Calculated properties

[DFT-r2SCAN] Ca₄Ni₉O₁₇ in C2, no. 5: magnetic moment per atom = 0.47 μB/atom